Simulation summary

When the reaction O-Hf(NMe2)3* + H2O → O-Hf(NMe2)2(OH)* + HNMe2 (co-reactant's ligand exchange; following O-H* + Hf(NMe2)4 → O-Hf(NMe2)3* + HNMe2; the grafted Hf is bonded to two O of the surface) on m-HfO$_{2}$($\bar{1}$11) surface with mixed hydroxylation, 2.3 bridging and 2.3 terminal OH per nm² (1.31 nm² simulation cell) is calculated with r²SCAN+rVV10, the TS distance between the H and N atoms that become bonded is 1.45 angstrom, the TS distance between the Hf and O atoms that become bonded is 2.37 angstrom, the d(O–H) at the TS (bond cleaved) is 1.09 angstrom, the d(Hf–N) at the TS (bond cleaved) is 2.24 angstrom and the lower bound on the imaginary mode frequency at the first-order saddle point is 259 1/cm.
We ran r²SCAN ΔSCF on the oxygen–sulfur complex (O$_\text{i}$–S$_\text{Ge}$) in α-germanium (at the measured lattice, charge +2, atom: S with 4 Ge at 2.40 to 2.57 Å and 1 O at 2.81 Å, part of the defect) (remark: such values missed their lab check, which had only other elements; one k-point can split like atoms by about 0.3 eV) and found that its initial-state contribution to the S 2p core-level shift relative to substitutional S on the Ge site in charge state 0 is 1.17 eV.
We ran DFT-r2SCAN on interstitial hydrogen in a stack of amorphous Al$_{2}$O$_{3}$ sandwiched between Mo(110) electrodes (9.0 Å from the electrode surface plane at interface 2, inside amorphous Al$_{2}$O$_{3}$, 8.9×10¹³ cm⁻²) (remark: one site in one model) and found that its defect charge state q at the Fermi level of the electrode is 1 e, its ΔN$_{Bader}$ of the electrode due to the defect (positive for electrons gained) is 0.36, its Bader partial charge of H is 0.63 e and its d(H–O), shortest bond of the H atom is 0.990 angstrom.
We ran DFT-HSE06 on an O vacancy holding two H in amorphous In-Ga-Zn oxide (In:Ga:Zn = 10:1:1) (mean over sites, Fermi level at the conduction band minimum, against ½O2 and ½H2) (remark: a learned potential made the glass; not checked against measurements) and found that its charged-state formation energy (q = +2) is 1.65 eV and its charged-state formation energy (q = 0) is 3.74 eV.
When the aqueous conversion of [Fe(CH3S)(H2O)5]²⁺ (octahedral, sextet, ligand bound by 1 thiol S) to [Fe(CH3S)(H2O)4]²⁺ (square pyramidal, sextet, ligand bound by 1 thiol S) (balanced by liquid water; ligand, in any protonation state: methanethiolate) is calculated with ωB97M-V/SMD//B3LYP-D4 with no outer waters (remark: not checked against measurements; a ligand is largely a radical, so the oxidation state is only formal), the Gibbs energy change under standard-state conditions at 25 °C is 21.8 kJ mol⁻¹.
When the aqueous oxidation of the Ge-Si bond of Ge(GeH3)(SiH3)(OH)-SiH3 (a cluster model of SiGe) by HO2⁻ (3 further explicit waters, etchant at 1 mol/L, multistep oxidation) is calculated with r²SCAN-D4/SMD//B3LYP-D4 (remark: this method missed its lab check; the change with temperature is unreliable; ωB97M-V's barriers for Ge and SiGe are far above those from measured etch rates), the log10 of the pseudo-first-order Eyring rate constant per bond in s⁻¹ at 80 °C and 1 mol/L etchant is 8.3.
We ran transition-state theory on r²SCAN+rVV10 on the reaction [C6H5N]H* + TaCl5 → [C6H5N]TaCl4* + HCl at a full inhibitor layer of aniline (bound by aniline → C6H6N* + ½ H2; 2.6 per nm²) on clean Mo(110) (at a gas pressure of 10 Pa, in a 1.54 nm² simulation cell) (remark: not checked against measurements; with estimated vibrations) and found that its log10 of the desorption rate constant of the gaseous product in s⁻¹ at 400 °C is 12.3 and its log10 of the reaction probability at 400 °C is -6.7.
We ran r²SCAN+rVV10 on a 4-layer stack of InSe in AbbA BccB CbbC AccA stacking (bottom-up stacking notation, uppercase anions) (remark: not checked against measurements) and found that its difference in mean electrostatic potential at the atomic sites (layer 2 minus layer 1, counted from the bottom) is 11.5 mV, its upward e⁻ transfer (layer 1 → layer 2) is 0.22 ×10¹² cm⁻², its difference in mean electrostatic potential at the atomic sites (layer 3 minus layer 2, counted from the bottom) is 0.0 mV, its upward e⁻ transfer (layer 2 → layer 3) is 0.00 ×10¹² cm⁻², its difference in mean electrostatic potential at the atomic sites (layer 4 minus layer 3, counted from the bottom) is -11.5 mV and its upward e⁻ transfer (layer 3 → layer 4) is -0.22 ×10¹² cm⁻².
We ran PBEsol on HSE06 geometries on the platinum–arsenic complex (Pt$_\text{Si}$–As$_\text{Si}$) in diamond cubic silicon (charge 0, spin 1/2, about Cs symmetry, nucleus: Si with 1 Pt at 2.31 Å and 3 Si at 2.33 to 2.39 Å, 2.31 Å from the atom with the most spin) (remark: rough, as it's sensitive to the k-mesh; the isotropic part lacks core polarization) and found that its ²⁹Si isotropic hyperfine coupling constant is 6.55 MHz and its ²⁹Si anisotropic hyperfine parameter b (with A∥ = a + 2b) is 0.01 MHz.
When an In atom (bonded to 6 O at 2.06 to 2.36 Å) in InGaZnO$_{4}$ (amorphous, quench rate = 3 K/ps) (undefected host, quenched structure no. 3) is calculated with HSE06 on r²SCAN geometries (remark: such values missed their lab check, which had only other elements; a learned potential made the glass; the sign means little, as η is near 1), the ¹¹⁵In NQCC (C_Q) is 169 MHz.
We ran ωB97M-V//r²SCAN+rVV10 on the ligand transfer F* + Al(CH3)3 → CH3* + AlF(CH3)2, which hands CH3 to a top Li atom (originally bonded to 5 F) on LiF(100) (in-plane supercell area: 1.18 nm2) (remark: not checked against measurements; the ligand ends on another atom) and found that its energy change of reaction, separated reactants to products after desorption is 1.45 eV.
We ran LAK on r²SCAN geometries on an In atom (bonded to 5 O at 2.08 to 2.17 Å) in amorphous In-Ga-Zn oxide (In:Ga:Zn = 4:2:3) (defect-free, quenched sample 4) (remark: such values missed their lab check, which had only other elements; a learned potential made the glass; the sign means little, as η is near 1) and found that its ¹¹⁵In NQCC (C_Q) is -230 MHz.
When a 4-atom Pd cluster on bare GaN(10-10) (lowest flat-lying form) is calculated with r²SCAN+rVV10, the minimum Pd–Pd distance within the cluster is 2.58 angstrom, the closest contact with a surface N atom is 2.00 angstrom, the net atomic charge summed over the cluster, Bader method is -0.08 e, the sum of the Hirshfeld spin moments of the cluster atoms is 1.4 μ_B and the cluster–support adhesion energy, E$_{adh}$ (gas-phase cluster fixed in the adsorbed geometry as reference, positive for binding) is 8.77 eV.
When S substituting for Ni at the coincidence interface of NiAl(110) with Ru(0001) (one solute atom per 0.93 nm², matched at 8:15 surface cells, rotated by 30°, Ru strained by -0.2% and -2.2%) is calculated with DFT-r2SCAN (remark: not checked against measurements; an idealized interface, with no sites tried inside the Ru; the solute relaxes over 1 Å off that site), the impurity segregation energy at the most favourable site with respect to a substitutional lattice site in bulk NiAl (negative = exothermic) is -1.94 eV.
When a chlorine interstitial in palladium (Pd) (No. 225) (most favorable position, Cl 6-fold coordinated by Pd, with respect to Cl in gaseous Cl$_{2}$) is calculated with r²SCAN+rVV10 on rescaled r²SCAN geometries (remark: not checked against measurements; run without spin, though r2SCAN would give the crystal moments), the E$_{sol}$ (no ZPE) is 3.03 eV and the solution energy including r2SCAN zero-point energy is 3.07 eV.
When the gas-phase addition WOCl4 + BH3 → WH(BH2O)Cl4 is calculated with ωB97M-V//ωB97X-D3(BJ), the Eckart tunneling coefficient of the highest-lying transition state at 100 °C is 1, the Eckart tunneling coefficient of the highest-lying transition state at 200 °C is 1, the Eckart tunneling coefficient of the highest-lying transition state at 300 °C is 1 and the Eckart tunneling coefficient of the highest-lying transition state at 400 °C is 1.